Simulation summary

formula; symmetry; case; theory; result
monoclinic Sn2Au3Ca2; C2/m; neutral vacancy on the Ca sublattice (next to 6 Au, 2 Ca and 6 Sn), 42-atom cell; r2SCAN; "mean radial displacement of the defect's first coordination shell (positive outward) -0.043 Å; max. displacement of host atoms 0.260 Å"
rhombohedral ZnSiO3; R3m; -; vdW-DF2; "polycrystalline shear modulus in the Voigt-Reuss-Hill approximation 51.36 GPa; Hill Young's modulus E_H 139.8 GPa; C11 213.7 GPa; C12 162.5 GPa"
FeCo4; I4/m; (110) surface, 13.2 Å film; HSE06; calculated band gap 0.00 eV
(11-20) rhombohedral CdK2Rb2P2 surface; R-3m; 5.8 Å film; HSE06; surface energy σ 0.20 J m⁻²
(100) monoclinic ZnRb2AsH surface; P21/m; 13.4 Å film; r2SCAN; E_vac − E_VBM 2.33 eV
(100) tetragonal Pd2HfSi2 surface; I4/mmm; 7.8 Å film; HSE06; DOS within ~0.2 eV of E_F 0.336 states/eV per atom
(001) cubic TlAt surface; Fm-3m; 7.0 Å film; PBEsol; surface energy σ 0.09 J m⁻²
PtSi; -; (110)-oriented slab, about 8 Å thick, with Ge for the outermost Si; PBEsol; vacuum work function 4.71 eV